Q: What does DFT-r2SCAN give for a Zn atom (with a share of the trapped electrons; neighbours O at 1.91, 1.92, 1.97 and 2.17 Å; nearest metal Zn at 2.74 Å; 2.82 Å from the defect) at an O vacancy (charge 0; the missing O was bonded to 4 Zn; nearest metals Zn at 1.5 Å, Zn at 1.8 Å, Zn at 1.9 Å, Zn at 2.8 Å and Zn at 3.3 Å) in amorphous indium gallium zinc oxide with an atomic ratio of In:Ga:Zn = 1:1:4 (remark: such values missed their lab check; a learned potential made the glass)?
A: The electric quadrupole interaction constant C_Q(⁶⁷Zn) is 30.9 MHz and the η_Q is 0.72.

Task: estimate the ωB97M-V/SMD//B3LYP-D4 with no outer waters result for the [Hf(C2H3O2)(OH)5]²⁻ anion in water (distorted pentagonal bipyramidal, singlet, ligand bound by 2 carboxyl O; ligand, in any protonation state: acetate).
Answer: Hf IAO atomic charge 1.62 e, intrinsic atomic orbital charge on the acetate ligand -0.65 e, average IAO charge per hydroxide ligand -0.59 e and IAO charge on the most positive H 0.374 e

Q: What does r2SCAN+rVV10 give for the ferroelectric orthorhombic phase of ZrO2 with 12.5% Ge on cation sites, the dopants filling neighbouring cation layers perpendicular to [100] one after another (at zero stress, Zr28Ge4O64 supercell without domain walls, tensor axes: 1 long axis, 3 along P (P = 0 in fluorite)) (remark: not checked against measurements)?
A: The piezoelectric charge constant d33 is -2.4 pm/V, the piezoelectric charge constant d31 is -2.5 pm/V, the piezoelectric charge constant d32 is -3.1 pm/V, the piezoelectric charge constant d15 is -2.6 pm/V, the piezoelectric charge constant d24 is 9.4 pm/V and the effective piezoelectric coefficient d33,f of a clamped film along c is -4.17 pm/V.

Task: estimate the transition-state theory on HSE06-D3(BJ)//r2SCAN+rVV10 result for the reaction N-H* + HfCl4 → N-HfCl3* + HCl at a full inhibitor layer of acetic acid (bound by AcOH + NH2* → C2H3O2* + NH3; 4.3 per nm²) on non-crystalline Si3N4 with 4.3 surface NH2 and 4.3 surface NH per square nanometer (supercell area 1.16 nm², p_gas = 10 Pa) (remark: not checked against measurements; its edge-sharing tetrahedra may be unusually reactive; one patch of a glass that a learned potential made; the slab has a lower form; with estimated vibrations).
Answer: log10 of the site-normalized net reaction rate in s⁻¹ at 150 °C, with competing channels neglected -12.1, log10 of the site-normalized net reaction rate in s⁻¹ at 250 °C, with competing channels neglected -7.2 and log10 of the site-normalized net reaction rate in s⁻¹ at 350 °C, with competing channels neglected -4.0

Task: estimate the PBEsol on HSE06 geometries result for the Cu–C complex (Cu_{i}–C_{Si}) in alpha-quartz silica (charge 0, spin 1/2, about C2 symmetry, nucleus: Cu with 2 O at 1.78 Å and 1 C at 1.91 Å, part of the defect and with the most spin).
Answer: integrated spin magnetization in the atom's Voronoi volume 0.495 electrons

Q: What does LAK on r2SCAN geometries give for an O atom (bonded to 1 In and 2 Ga; 2.73 Å from the defect) at an O vacancy holding two H (charge +2; as one H on metal and a hydroxyl; the missing O was bonded to 1 In and 2 Ga; nearest metals Ga at 1.8 Å, Ga at 1.9 Å, In at 2.4 Å, Ga at 3.4 Å and In at 3.8 Å) in non-crystalline In-Ga oxide of metal composition In:Ga = 1:1 (remark: such values missed their lab check; a learned potential made the glass)?
A: The ¹⁷O quadrupolar coupling constant C_Q is 3.82 MHz.

Q: What does DFT-HSE06 give for an O vacancy near the interface of amorphous ZrO2 on amorphous SiO2 (0.3 Å into the amorphous ZrO2 from interface 1, at a site bonded to 1 Si + 1 Zr) (remark: one site in one model; a lower structure may be missing; this method missed its lab check)?
A: The U_eff = E(q+1) + E(q−1) − 2E(q) at q = +1 is -1.65 eV.

Q: What does HSE06 on r2SCAN geometries give for an O atom (bonded to 1 Ga and 2 Zn; 3.54 Å from the defect) at interstitial H (charge +1; as a hydroxyl; nearest metals Ga at 2.4 Å, Ga at 2.5 Å, Zn at 2.9 Å, Zn at 3.1 Å and Ga at 3.2 Å) in low-density a-InGaZnO4 model with ρ = 5.24 g·cm⁻³ (remark: such values missed their lab check; a learned potential made the glass)?
A: The ¹⁷O quadrupolar coupling constant C_Q is -5.01 MHz.